First-principles data

r2SCAN on HSE06 geometries gives an O vacancy complexed with S incorporated on the O sublattice (V_O–S_O) in β-gallium sesquioxide (charge +1, spin 1/2, on the O site with 3 Ga at a mean 1.91 Å and the O site with 3 Ga at a mean 1.91 Å, about C1 symmetry, nucleus: O with 4 Ga at 1.92 to 2.08 Å, 4.23 Å from the atom with the most spin) (remark: this charge is never the stable one) a ¹⁷O CQ of -2.65 MHz and a spin-up minus spin-down electron count in the atom's Voronoi cell of 0.025 electrons.
DFT-r2SCAN gives a Ge vacancy complexed with P incorporated on the Si sublattice (V_Ge–P_Si) in zinc-blende Si0.5Ge0.5 (F-43m, No. 216) (ordered alloy, total magnetic moment 1 μB for q = 0 and 0 μB for q = -1) (remark: the same atoms are lower as another defect) a configuration-coordinate difference ΔQ between the q = 0 and q = -1 equilibrium geometries of 5.46 amu^½ Å and a largest atom displacement on changing charge state, 0/-1 of 0.55 Å.
DFT-r2SCAN predicts that interstitial F (F_i) diffusion in Ti2AlC (titanium aluminum carbide) (P6_3/mmc, No. 194) (3D migration, highest saddle point, F with 6 Ti neighbours, host C atoms relaxed off-site) (remark: rough, from a coarse k-mesh) has a trace of the relaxation volume tensor of 5.4 Å3.
HSE06 ΔSCF on r2SCAN geometries predicts that P incorporated on the C sublattice complexed with Be incorporated on the Si sublattice (P_C–Be_Si) in 4H-carborundum (P6_3mc, No. 186) (4H polytype, charge +1, on the Si site with 4 C at 1.89 to 1.90 Å and the C site with 4 Si at 1.89 Å, atom: Si with 3 C at 1.85 to 1.88 Å and 1 P at 2.19 Å, 2.2 Å from the defect) (remark: such values missed their lab check; the ground state's spin is unsure; the frozen core may make Si's shifts 10 to 20% too large) has a Si 2p BE shift referenced to the same crystallographic site in the pristine host of 0.35 eV and a Si 2p core-level binding energy shift relative to the average over Si sites in the perfect crystal of 0.37 eV.
LAK on r2SCAN geometries predicts that the O atom (of those within 4 Å) whose 1s level changes most at an O vacancy holding two H (charge 0) in amorphous 1:2:1 indium-gallium-zinc oxide (remark: such values missed their lab check; a learned potential made the glass; some sites include a lasting rearrangement of the glass) has a site-averaged magnitude of C_Q for ¹⁷O (8 sites) of 3.78 MHz, a 8-site minimum of the magnitude of C_Q = eQV_zz/h for O-17 of 1.79 MHz, a max abs(C_Q) of ¹⁷O over 8 sites of 5.54 MHz and a site-to-site variation in the absolute ¹⁷O quadrupole coupling constant C_Q (1σ, 8 sites) of 1.41 MHz.
DFT-PBEsol predicts that the band of the bend of CH bonded to two C and Hf (mixed with the C-C stretch of CH bonded to two C and Hf; the 3rd highest in wavenumber of 5 such; 8 modes per cell) at the reacting site after the step O-Hf(C5H5)2Cl* + H2O → O-Hf(C5H5)2(OH)* + HCl (earlier: HfCp2Cl2 binds at O-H and loses Cl as HCl) on α-cristobalite SiO2(101) slab bearing 4.9 single silanols (≡Si-OH) per square nanometer of surface (lateral cell size 1.6 nm²) (remark: not checked against measurements; another conformer than in r2SCAN+rVV10; the product may have lower forms; rough, from few k-points) has a sum of the two in-plane components of the infrared intensity per cell of 57 km/mol.
harmonic transition-state theory on r2SCAN+rVV10//rev-vdW-DF2 predicts that the reaction Ru(CH2CHCHCH2)(PhEt)* + O* → Ru(CH2CHCHCH)(PhEt)* + OH* on Ru(10-15) precovered with 5.9 O per nm² (1.69 nm² cell, PhEt: ethylbenzene) (remark: the same calculation in rev-vdW-DF2 missed its lab check on clean surfaces' barriers; the layer rearranges into a higher form than its reference, and a lower one may exist; the search may have missed a lower arrangement of the layer; may be too fast, as any rise to the separated fragments isn't counted) has a log10 of the forward rate coefficient in s⁻¹ per surface site at 200 °C, for unit coverages of the reactants of 1.7, a log10 of the forward rate coefficient in s⁻¹ per surface site at 300 °C, for unit coverages of the reactants of 3.6 and a log10 of the forward rate coefficient in s⁻¹ per surface site at 400 °C, for unit coverages of the reactants of 5.0.
TASK on r2SCAN geometries predicts that Be-substituted GaSb (F-43m, 3.12% Be occupancy on the Ga site, 5.5×10²⁰ cm⁻³) (periodic impurity array (q = 0), undoped r2SCAN+rVV10 latt. params., w/o SOC) (remark: not checked against measurements) has a Fermi level depth below the valence band maximum (undoped host, rigid-band approximation, same hole concentration) of 0.272 eV and a density of states at EF with the host bands unperturbed and EF shifted to give the same hole concentration of 3.2e+21 per eV per cm³.
DFT-HSE06 predicts that La on Hf's site next to Ta on Hf's site in HfO2 (Pca21) (charge -1, spin 1/2, about C1 symmetry, nucleus: La with 8 O at 2.21 to 2.89 Å, part of the defect, 3.57 Å from the atom with the most spin) (remark: the electron may be partly the host's own) has a spin-up minus spin-down electron count in the atom's Voronoi cell of 0.013 electrons, an integrated d spin density inside the atomic PAW sphere of 0.005 electrons and a f-orbital spin population in the atom's PAW sphere of 0.004 electrons.
r2SCAN+rVV10 on r2SCAN geometries predicts that the recoil ejection of AlCl from the surface of initially bare Al(111), then modified (added Cl: 4.8 per nm²) (kick along the outward normal to the group fragment of 1 Al and 1 Cl as a whole, which has 3 Al-Cl bonds to the surface and whose Al lies 2.08 Å below the highest atom, 0.83 nm² cell at 0 K) (remark: the same calculation in r2SCAN missed its lab check on differences between elements' cohesive energies) has a frozen-atom removal energy (to take neutral fragment of 1 Al and 1 Cl far away with every atom frozen) of 5.91 eV.
RPBE gives Th diffusion along the coincidence interface of Ir(111) with Si-terminated 3C-SiC(111) (matched at 4:3 surface cells, rotated by 30°, SiC strained by 1.9% and 1.9%) (remark: the same calculation in r2SCAN missed its lab check; an idealized interface) a substitutional Th energy relative to the most stable Th site there of 0.00 eV and an energy of the Th–vacancy complex on Ir sites above the most stable Th configuration there of 0.36 eV.
RPBE//rev-vdW-DF2 gives TiBr4 adsorbed on Al-terminated γ-TiAl(110) precovered with 6.6 C2H5 per nm² (1.37 nm² cell) (remark: the same calculation in rev-vdW-DF2 missed its lab check on clean surfaces; the surface itself rearranges; may include the slab's own magnetism; the program warned about an electronic state; may include a further rebuilding of the surface; it binds differently on the clean surface) an adsorption energy penalty vs. the clean surface (positive = weaker binding) of 1.41 eV.
RPBE on r2SCAN geometries gives W on Zr's site in amorphous Cu50Zr50 (mean over sites) (remark: not checked against measurements; a learned potential made the glass; only 1 site gave a value) an E_f of the substitutional defect relative to bulk W and bulk Zr of 1.33 eV.
rev-vdW-DF2//r2SCAN+rVV10 gives the etch step (*Ge)3GeBr + HF(g) → (*Ge)2GeBrF + *GeH (HF breaking the Ge-Ge back bond) on Ge(111), with one H on each top Ge atom (1.25 nm² cell) (remark: not checked against measurements) a pre-reaction adsorption energy, negative for a bound state of -0.26 eV and a reaction energy referenced to the separated reactants of 0.65 eV.
optB88-vdW//rev-vdW-DF2 gives the reaction COH* → OH* + C* on Al-terminated D023-ZrAl3(110) (remark: the same calculation in rev-vdW-DF2 missed its lab check; the top lies below the separated reactants or products) an activation energy (Ea) relative to the adsorbed reactant state of -0.07 eV.
DFT-PBEsol predicts that off-center Cl on Al's site in Cu2Al3 (P-3m1) (Al site with multiplicity 1 and Wyckoff letter a) (remark: not checked against measurements; a lower pair with a displaced host atom isn't counted; only metastable, as the same atoms are lower as a pair) has a relative formation energy of Cl (most stable site = 0) under extreme Cu-rich conditions, at which a native defect forms at no energy cost of 0.48 eV.